Simulation summary

At the DFT (r2SCAN) level, ThNH in R-3m shows a calculated density of 8.97 g/cm3, a ΔE vs. competing phases of 20 meV/atom and an atomization energy per atom of 5.80 eV atom⁻¹.